near-interfacial O_i defect in an a-ZrO₂/a-SiO₂ stack, 0.6 Å from interface 1 in a-ZrO₂, bonded to 2 O for q = +2 and to 2 Si + 1 Zr for q = -2, EF at the VBM of a-ZrO₂, relative to O₂ molecules by r²SCAN (remark: one site in one model; the defect moves or rebonds away from this site; not checked against measurements) => defect formation energy in charge state +1 -0.03 eV, defect formation energy in charge state 0 0.70 eV
amorphous In-Ga-Zn oxide (In:Ga:Zn = 1:1:2), O atom (bonded to 1 Ga and 2 Zn; to 1 Ga and 3 Zn without the defect; 2.87 Å from the defect) at an O vacancy holding two H (charge 0; as two H on metals; the missing O was bonded to 1 In, 1 Ga and 2 Zn; nearest metals In at 2.1 Å, Zn at 2.1 Å, Zn at 2.1 Å, Ga at 2.5 Å and Zn at 3.4 Å) by r²SCAN (remark: not checked against measurements; a learned potential made the glass; with the core hole its sign may differ) => initial-state chemical shift of the O 1s binding energy from its mean in the defect-free film 0.18 eV, O 1s binding energy shift in the initial-state approximation, relative to the same atom without the defect -0.22 eV
monoclinic HfO2 [P21/c], Mg on Hf's site next to interstitial Li, charge -1 by r²SCAN (remark: such values missed their lab check) => initial-state ΔBE(O 1s) vs. defect-free crystal (single atom at r = 2.9 Å from defect center) 0.00 eV, initial-state ΔBE(O 1s) vs. defect-free crystal (single atom at r = 3.0 Å from defect center) -0.07 eV, initial-state ΔBE(O 1s) vs. defect-free crystal (single atom at r = 3.1 Å from defect center) -0.65 eV, initial-state ΔBE(O 1s) vs. defect-free crystal (single atom at r = 3.8 Å from defect center) -0.16 eV
AlN(101̄0) with coadsorbed NH₂ and H, one on each first-layer Al and N atom, respectively, C atom (in C6H18N3Sn; bonded to 3 H and N; one of 6 alike) of the adsorbed product of the step N-H* + Sn(NMe2)4 → N-Sn(NMe2)3* + HNMe2, coverage 1.08 × 10¹⁴ cm⁻² by r²SCAN ΔSCF on r²SCAN+rVV10 geometries (remark: not checked against measurements; the product may have lower forms) => C 1s core-level shift relative to C bonded to 3 H and N in gas-phase Sn(NMe2)4 -1.67 eV, initial-state C 1s CLS (ref.: C bonded to 3 H and N in gas-phase Sn(NMe2)4) -0.66 eV, final-state (screening) part of the C 1s shift relative to C bonded to 3 H and N in gaseous Sn(NMe2)4 -1.01 eV
gas-phase dissociative electron attachment e⁻ + YCp2(SiH3) → YCp2⁻ + SiH3 by ωB97M-V//ωB97X-D3(BJ) (remark: not checked against measurements; spin-contaminated) => Eth (thermochemical, 0 K) 2.61 eV
amorphous InGaZnO4 with 6.9 OH per nm², gain peak (mostly the O-H stretch of hydrogen-bonded OH bonded to Ga and In) in the infrared difference spectrum (after less before, reacting groups only, field normal to the surface, 20 cm-1 line width) of the step O-SiH2(NEt2)* + H2O → O-SiH2(OH)* + HNEt2 (earlier: SiH2(NEt2)2 binds at O-H and loses NEt2 as HNEt2), 1.2 nm² cell by r²SCAN+rVV10 (remark: not checked against measurements; one small patch, and a learned potential made the glass; the product may have lower forms) => per-cell gain in infrared absorption intensity, given as that of one equally tall line 13 km/mol
amorphous gallium zinc oxide with an atomic Ga:Zn ratio of 2:1, O atom (neighbours Ga at 1.89 Å (which has 5 O), Ga at 1.90 Å (4 O), Zn at 2.02 Å (4 O), Zn at 2.09 Å (4 O); 3.89 Å from the defect) at an O vacancy (charge +2; the missing O was bonded to 2 Ga and 2 Zn; nearest metals Ga at 2.1 Å, Ga at 2.3 Å, Zn at 2.4 Å, Zn at 2.7 Å and Ga at 3.6 Å) by r²SCAN with half a core hole (remark: such values missed their lab check; a learned potential made the glass) => O K-edge XANES onset shift (same atom, with defect minus without) 0.64 eV, O K-edge absorption centroid shift relative to the same atom without the defect 0.18 eV
NH2 adsorbed on Mo(110) precovered with 2.3 (EtCp) per nm², 1.75 nm² cell by rev-vdW-DF2 (remark: this method missed its lab check on clean surfaces) => reaction energy of formation from gaseous NH₃ and gaseous H₂ -0.94 eV
reaction Rh(CH2CHCH2)(CO)2* → Rh(CH2CHCH2)(CO)* + CO* on Si-terminated MnP-type RhSi(011) (axes b < a < c) precovered with 7.6 I per nm², lateral cell area: 1.58 nm² by harmonic transition-state theory on optB88-vdW//rev-vdW-DF2 (remark: the same calculation in rev-vdW-DF2 missed its lab check on clean surfaces' barriers; may be too fast, as any rise to the separated fragments isn't counted) => log10 γ (reaction probability per gas-phase collision with the surface, no blocking by the layer, 300 °C) -6.9
TiSi2 [Cmcm], P migration by the interstitial mechanism, at rest P takes a site of Si and pushes that atom out, at the highest saddle for diffusion in three dimensions, P next to 5 Si and 4 Ti, host Si displaced off the lattice sites by r²SCAN => minimum P-Si distance 2.12 Å, minimum P-Ti distance 2.47 Å, P offset from the closest perfect-lattice Si position (a vacancy) 1.15 Å
bare Rh(111), Cl atom (bonded to W, and to Rh of the surface; one of 2 alike) of intact adsorbed WCl6, coverage 1.01 per nm² by r²SCAN ΔSCF on r²SCAN+rVV10 geometries (remark: not checked against measurements; at best metastable, as a reacted form is lower) => BE(Cl 2p3/2) + Φ(adsorbate-free surface) − BE(Cl 2p3/2, Cl bonded to W in WCl₆ gas) -2.06 eV, Cl 2p3/2 BE shift, initial-state part (adsorbate-free surface WF added, reference: Cl bonded to W in gas-phase WCl₆) 0.22 eV, Cl 2p3/2 BE shift due to final-state effects, referenced to Cl bound to W in WCl₆ vapor (WF of the adsorbate-free surface added to the BE) -2.28 eV
Al(CH₃)Cl₂* → Al(CH₃)Cl* + Cl* on the Al-terminated NiAl(100) surface by harmonic transition-state theory on rev-vdW-DF2 (remark: this method missed its lab check on barriers) => lg(k_fwd/s⁻¹) at 200 °C 10.5, lg(k_fwd/s⁻¹) at 300 °C 10.9, lg(k_fwd/s⁻¹) at 400 °C 11.3, base-10 logarithm of the per-site reverse rate constant in s⁻¹ at 300 °C and unit coverages 10.9, log10 of the reactive uptake coefficient per gas-surface collision at T = 300 °C 0.0
4H-SiC, vanadium substituting for Si next to a Si antisite on the C site, 4H polytype, charge 0, spin 1/2, on the quasi-cubic site of C and the quasi-cubic site of Si, about C1 symmetry, nucleus: C with 3 Si at 1.85 to 1.86 Å and 1 V at 1.99 Å, 1.99 Å from the atom with the most spin by r²SCAN on HSE06 geometries (remark: in a test radical the isotropic part was over 25% off the all-electron value) => carbon-13 contact hyperfine coupling -7.24 MHz, dipolar ¹³C hyperfine coupling constant T (A∥ = a_iso + 2T) 2.92 MHz
amorphous indium gallium oxide with an atomic In:Ga ratio of 1:5, O atom (neighbours Ga at 1.90 Å (which has 4 O), Ga at 1.93 Å (4 O), Ga at 1.98 Å (4 O); 3.88 Å from the defect) at an O vacancy (charge +2; the missing O was bonded to 3 Ga; nearest metals Ga at 2.0 Å, Ga at 2.1 Å, Ga at 2.5 Å, In at 3.0 Å and Ga at 3.3 Å), convolved with a 1 eV broadening function, energies calibrated on the observed peak of ZnO by LAK with a full core hole on r²SCAN geometries (remark: such values missed their lab check; a learned potential made the glass) => O K-edge onset energy (σ = 0.25 Mb) 532.90 eV, O K-edge XAS centroid (528–548 eV) 538.54 eV, O K-edge NEXAFS peak position (1st of 2) 534.4 eV, O K-edge XAS peak position (peak 2 of 2) 538.8 eV
cristobalite-like GeSe₂ [I4̄2d], Ca substituting for Ge (CaGe) by HSE06 => nearest-neighbour distance dNN of Ca (neighbour: Se), charge 0 2.74 Å, off-center displacement of Ca (charge state 0) 1.95 Å, nearest-neighbour distance dNN of Ca (neighbour: Se), charge -2 2.77 Å, off-center displacement of Ca (charge state -2) 0.03 Å
c-In₂O₃, Sn–Mg defect pair (SnIn–MgIn), charge +1, spin 1/2, on the In site with 6 O at a mean 2.18 Å and the In site with 6 O at a mean 2.19 Å, about C1 symmetry, nucleus: In with 5 O at 2.09 to 2.19 Å, 2.6 Å from the atom with the most spin by r²SCAN on HSE06 geometries (remark: the isotropic part lacks core polarization) => isotropic part of the ¹¹⁵In hyperfine interaction -177 MHz, anisotropic ¹¹⁵In hyperfine interaction constant b (A∥ = a + 2b) 0.82 MHz